Relaxed structures from a DFT study of the etch step *TiF + *O + HF(g) + H2O(g) → *TiF-F + *O-H + H2O(g), where F is shared with Ti (HF splitting its H-F bond over TiF and O, with H2O as the proton's relay) on fluorinated anatase TiO2(101), with 5.2 terminal F and 5.2 bridging F per nm²

They can include metastable forms, forms that only their symmetry keeps from distorting, and reference structures, such as a clean host or a free molecule. Many lattices were held, and may come from another functional. Learned potentials proposed many of the starting structures, and made any amorphous part.

A slab (25 F, 1 H, 84 O and 48 Ti atoms), relaxed in r2SCAN+rVV10 with the first 42 atoms held:
158
Lattice="11.3252 0 0 0 10.2475 0 0 0 32.5" pbc="T T F"
F 3.767 3.546 6.002
F 7.538 3.544 6.001
F 11.314 3.545 6
F 1.879 8.669 6.002
F 5.65 8.667 6.001
F 9.429 8.669 6.001
F 3.764 1.224 7.089
F 7.542 1.224 7.09
F 11.317 1.224 7.089
F 1.877 6.347 7.089
F 5.652 6.347 7.089
F 9.429 6.348 7.089
Ti 3.766 3.128 7.697
Ti 7.542 3.128 7.697
Ti 11.317 3.127 7.695
Ti 1.878 8.25 7.697
Ti 5.652 8.25 7.697
Ti 9.428 8.251 7.696
O 1.878 3.411 7.979
O 5.653 3.412 7.982
O 9.428 3.411 7.98
O 3.765 8.535 7.982
O 7.541 8.535 7.98
O 11.316 8.536 7.98
O 3.765 4.921 8.495
O 7.541 4.921 8.493
O 11.316 4.92 8.493
O 1.878 10.044 8.495
O 5.653 10.044 8.493
O 9.428 10.045 8.494
Ti 3.766 0.142 8.724
Ti 7.541 0.141 8.724
Ti 11.317 0.142 8.724
Ti 1.879 5.265 8.725
Ti 5.654 5.265 8.725
Ti 9.43 5.266 8.725
O 3.767 1.957 9.402
O 7.542 1.957 9.403
O 11.316 1.958 9.403
O 1.879 7.081 9.402
O 5.655 7.081 9.403
O 9.43 7.081 9.403
O 1.875 4.924 10.565
O 5.652 4.928 10.569
O 9.427 4.923 10.565
O 3.771 10.043 10.566
O 7.538 10.045 10.568
O 11.316 10.048 10.567
Ti 3.768 1.668 11.265
Ti 7.538 1.668 11.266
Ti 11.314 1.673 11.264
Ti 1.879 6.797 11.265
Ti 5.655 6.813 11.283
Ti 9.428 6.794 11.265
O 1.879 2.019 11.465
O 5.653 2.015 11.47
O 9.426 2.015 11.466
O 3.768 7.143 11.466
O 7.543 7.141 11.472
O 11.318 7.136 11.475
O 3.771 3.508 12.019
O 7.535 3.509 12.011
O 11.313 3.507 12.026
O 1.879 8.631 12.026
O 5.656 8.63 12.036
O 9.43 8.63 12.023
Ti 1.88 3.849 12.216
Ti 9.425 3.848 12.221
Ti 5.653 3.88 12.175
Ti 3.76 8.978 12.229
Ti 7.549 8.982 12.23
Ti 11.316 8.974 12.224
O 3.754 0.576 12.902
O 7.551 0.582 12.91
O 11.315 0.586 12.907
O 1.904 5.71 12.905
O 5.653 5.704 12.928
O 9.419 5.702 12.906
O 1.879 3.548 14.079
O 5.661 3.546 14.077
O 9.395 3.536 14.089
O 3.764 8.665 14.105
O 7.551 8.669 14.106
O 11.313 8.671 14.093
Ti 3.765 0.266 14.778
Ti 7.536 0.258 14.789
Ti 11.311 0.269 14.774
Ti 1.876 5.412 14.772
Ti 5.656 5.406 14.836
Ti 9.433 5.406 14.776
O 5.657 0.627 14.92
O 11.32 5.792 14.923
O 1.875 0.62 14.966
O 9.423 0.638 14.966
O 3.77 5.732 15.03
O 7.548 5.739 15.011
O 3.765 2.12 15.477
O 5.657 7.229 15.535
O 7.521 2.098 15.608
O 11.317 2.094 15.579
Ti 5.678 2.5 15.607
O 1.891 7.24 15.564
O 9.426 7.234 15.569
Ti 1.884 2.452 15.726
Ti 9.444 2.456 15.752
Ti 3.769 7.585 15.781
Ti 7.551 7.576 15.781
Ti 11.322 7.579 15.766
O 1.777 4.325 16.391
O 9.543 4.33 16.395
O 7.519 9.468 16.446
O 11.317 9.461 16.422
O 5.695 4.25 16.463
O 3.794 9.482 16.454
H 4.369 1.898 17.567
O 5.336 2.031 17.573
O 2.025 2.189 17.595
O 9.367 2.206 17.615
O -0.001 7.314 17.615
O 3.824 7.318 17.629
O 7.492 7.317 17.628
Ti 1.887 4.049 18.229
Ti 9.437 4.061 18.243
O 7.595 4.584 18.247
O 3.743 4.502 18.283
Ti 3.799 9.171 18.31
Ti 7.509 9.177 18.297
Ti 11.321 9.169 18.262
Ti 5.671 4.016 18.418
O 11.323 4.408 18.478
O 1.882 9.494 18.517
O 9.442 9.493 18.507
O 5.653 9.535 18.603
O 0 0.787 18.965
O 1.878 5.883 19.047
O 7.558 0.647 19.125
O 9.46 5.9 19.092
O 3.757 0.67 19.159
O 5.654 5.741 19.164
Ti 1.885 1.037 19.347
Ti 9.443 1.044 19.315
Ti 3.737 6.154 19.316
Ti 7.597 6.176 19.318
Ti 0.008 6.171 19.357
Ti 5.683 1.149 19.512
F 6.81 2.801 19.49
F 4.657 2.872 19.812
F 1.834 2.964 19.869
F 9.469 2.984 19.877
F 3.763 8.038 19.933
F 0.004 8.077 19.915
F 7.553 8.054 19.933
F 1.778 0.651 21.041
F 9.522 0.679 21.018
F 7.579 5.637 20.986
F 0.034 5.736 21.045
F 3.706 5.659 20.992
F 5.691 0.715 21.186

A slab (25 F, 1 H, 84 O and 48 Ti atoms), relaxed in r2SCAN+rVV10 with the first 42 atoms held:
158
Lattice="11.3252 0 0 0 10.2475 0 0 0 32.5" pbc="T T F"
F 3.767 3.546 6.002
F 7.538 3.544 6.001
F 11.314 3.545 6
F 1.879 8.669 6.002
F 5.65 8.667 6.001
F 9.429 8.669 6.001
F 3.764 1.224 7.089
F 7.542 1.224 7.09
F 11.317 1.224 7.089
F 1.877 6.347 7.089
F 5.652 6.347 7.089
F 9.429 6.348 7.089
Ti 3.766 3.128 7.697
Ti 7.542 3.128 7.697
Ti 11.317 3.127 7.695
Ti 1.878 8.25 7.697
Ti 5.652 8.25 7.697
Ti 9.428 8.251 7.696
O 1.878 3.411 7.979
O 5.653 3.412 7.982
O 9.428 3.411 7.98
O 3.765 8.535 7.982
O 7.541 8.535 7.98
O 11.316 8.536 7.98
O 3.765 4.921 8.495
O 7.541 4.921 8.493
O 11.316 4.92 8.493
O 1.878 10.044 8.495
O 5.653 10.044 8.493
O 9.428 10.045 8.494
Ti 3.766 0.142 8.724
Ti 7.541 0.141 8.724
Ti 11.317 0.142 8.724
Ti 1.879 5.265 8.725
Ti 5.654 5.265 8.725
Ti 9.43 5.266 8.725
O 3.767 1.957 9.402
O 7.542 1.957 9.403
O 11.316 1.958 9.403
O 1.879 7.081 9.402
O 5.655 7.081 9.403
O 9.43 7.081 9.403
O 1.879 4.926 10.565
O 5.653 4.925 10.57
O 9.427 4.925 10.564
O 3.769 10.046 10.569
O 7.537 10.046 10.568
O 11.316 10.048 10.567
Ti 3.773 1.671 11.265
Ti 7.535 1.671 11.265
Ti 11.316 1.676 11.264
Ti 1.88 6.804 11.264
Ti 5.653 6.797 11.275
Ti 9.425 6.804 11.264
O 1.881 2.018 11.468
O 5.654 2.016 11.471
O 9.427 2.017 11.468
O 3.768 7.146 11.466
O 7.54 7.145 11.466
O 11.317 7.143 11.47
O 3.771 3.508 12.021
O 7.537 3.508 12.021
O 11.316 3.51 12.018
O 1.88 8.633 12.027
O 5.654 8.63 12.037
O 9.428 8.633 12.027
Ti 1.882 3.851 12.209
Ti 5.654 3.871 12.22
Ti 9.426 3.852 12.209
Ti 3.767 8.98 12.228
Ti 7.539 8.98 12.229
Ti 11.316 8.977 12.222
O 3.77 0.582 12.91
O 7.537 0.582 12.91
O 11.317 0.587 12.905
O 1.893 5.715 12.9
O 5.653 5.706 12.921
O 9.414 5.715 12.9
O 1.884 3.555 14.079
O 5.654 3.551 14.102
O 9.422 3.555 14.079
O 3.76 8.671 14.106
O 7.545 8.671 14.105
O 11.315 8.675 14.096
Ti 3.772 0.279 14.784
Ti 7.532 0.282 14.785
Ti 11.314 0.282 14.773
Ti 1.877 5.429 14.764
Ti 5.652 5.384 14.82
Ti 9.426 5.428 14.764
O 11.315 5.807 14.924
O 1.88 0.636 14.967
O 5.653 0.627 14.98
O 9.427 0.636 14.966
O 3.764 5.751 14.999
O 7.541 5.751 14.998
O 3.769 2.125 15.522
O 7.537 2.124 15.522
O 5.652 7.244 15.516
O 11.315 2.111 15.551
O 1.89 7.241 15.588
O 9.414 7.24 15.588
Ti 1.88 2.462 15.711
Ti 5.652 2.483 15.735
Ti 9.428 2.463 15.711
Ti 3.779 7.589 15.765
Ti 7.529 7.589 15.764
Ti 11.316 7.591 15.761
O 1.796 4.345 16.384
O 9.507 4.345 16.384
O 3.765 9.469 16.441
O 7.542 9.47 16.441
O 11.315 9.479 16.421
O 5.652 4.313 16.468
O 1.944 2.22 17.594
O 5.652 2.152 17.61
O 9.36 2.22 17.595
O 3.89 7.317 17.64
O 7.413 7.318 17.64
O 11.314 7.336 17.614
Ti 1.884 4.042 18.207
Ti 9.417 4.042 18.208
O 3.764 4.581 18.283
O 7.538 4.582 18.282
Ti 3.801 9.216 18.295
Ti 7.506 9.216 18.294
Ti 11.316 9.195 18.261
Ti 5.652 3.867 18.358
O 11.313 4.415 18.458
O 1.87 9.511 18.511
O 9.434 9.511 18.512
O 5.653 9.569 18.579
O 11.315 0.803 18.976
O 1.844 5.918 19.019
O 9.457 5.918 19.018
O 3.749 0.7 19.09
O 7.556 0.701 19.09
Ti 1.878 1.062 19.323
Ti 9.424 1.062 19.322
Ti 3.635 6.216 19.272
Ti 7.666 6.217 19.272
Ti 11.313 6.191 19.324
Ti 5.653 1.189 19.467
O 5.651 5.715 19.531
F 4.559 2.863 19.741
F 6.748 2.863 19.738
F 1.836 2.994 19.867
F 9.465 2.995 19.867
F 3.73 8.096 19.92
F 7.574 8.096 19.92
F 11.314 8.088 19.909
H 5.651 5.514 20.486
F 1.811 0.681 21.023
F 9.491 0.683 21.022
F 3.612 5.751 20.989
F 7.69 5.751 20.989
F 11.312 5.755 21.013
F 5.655 0.71 21.137
